Simulation summary

benitoite-type BaSi4O9, Zn(Si) (6-fold site), 1 in every 8 substituted / PBEsol+U / net spin magnetization integrated over the cell 1.998 Bohr magnetons / largest local magnetic moment (spin contribution) 0.194 Bohr magnetons
Zn3AsPO8 in P1 / r2SCAN meta-GGA / mean atomic volume 11.6 Å^3/atom
ScTiO in P4/nmm, tetragonal, (1 1 0) surface plane, 4.4-Å-thick slab / r2SCAN meta-GGA / average nearest-neighbor distance 2.093 Å / slab thickness between the outermost nuclei 2.432 Å / minimum atomic pair distance r_min 2.063 Å
ordered Ta0.375Nb0.625P in Cm, monoclinic, P(Nb)⁰ (site 2 of 5), 32-atom supercell, referenced to the pure elements / MACE-MPA-0 (machine-learned potential) / formation energy E_f 3.23 eV
TaPt2Ni in Pmmn, orthorhombic, (1 0 0) surface plane, 4.4-Å-thick slab / BLYP (remark: doubtful: it includes the strain energy of another functional's geometry) / surface energy 1.47 J/m²
K2NiO2 in I4/mmm, tetragonal, (1 1 0) surface plane, 8.3-Å-thick slab / r2SCAN+rVV10 / surface energy 0.32 J/m²
2H-niobium diselenide in P6_3/mmc, hexagonal, Al(Nb), 1 in every 8 substituted / DFT-LDA (remark: doubtful: it includes the strain energy of another functional's geometry) / ΔE_sub 2.45 eV
ThRuSi3 in I4mm, tetragonal, As(Si) (4-fold site), 1 in every 15 substituted / HSE06 hybrid DFT / density of states within about 0.4 eV of the Fermi energy 0.292 states/eV per atom
zirconium fluoride in I4_1/amd, tetragonal, Sb(Zr), 1 in every 8 substituted / DD-RSH-CAM / calculated largest energy gap near the Fermi level 4.460 eV / calculated highest occupied to lowest unoccupied eigenvalue gap 3.972 eV / net spin magnetization integrated over the cell 1 Bohr magnetons / largest local magnetic moment (spin contribution) 0.290 Bohr magnetons
B2 TiRu, Rh(Ru), 1 in every 16 substituted / r2SCAN+SOC / ΔE_sub -0.01 eV
MnAu4Al2 in I4/mmm, tetragonal, Mn(i)⁰, 28-atom supercell, referenced to the pure elements / N12 (remark: doubtful: it includes the strain energy of another functional's geometry) / formation energy E_f 0.07 eV
HfRhAl in Pnma, orthorhombic, (0 1 0) surface plane, 8.5-Å-thick slab / r2SCAN+SOC / density of states within about 0.2 eV of the Fermi energy 0.527 states/eV per atom
Ti3InAl2 in P4/mmm, tetragonal, vanadium substituting for Ti (next to 8 Al and 4 Ti), 1 in every 12 substituted / r2SCAN+SOC / ΔE_sub 0.50 eV
SrFeB in P4/nmm, tetragonal, (1 0 0) surface plane, 5.5-Å-thick slab / HSE06 hybrid DFT (remark: doubtful: it includes the strain energy of another functional's geometry) / surface energy 1.16 J/m²
ordered Cd0.25Zn0.75S0.5Se0.5 in P-4m2, tetragonal, Te(S), 1 in every 8 substituted / r2SCAN+D3(BJ) / ΔE_sub 1.10 eV
BaMg2FeH8 in P-3m1, trigonal, Cu(Mg), 1 in every 6 substituted / PBE0 / calculated highest occupied to lowest unoccupied eigenvalue gap 1.992 eV / net spin magnetization integrated over the cell 1 Bohr magnetons / largest local magnetic moment (spin contribution) 0.435 Bohr magnetons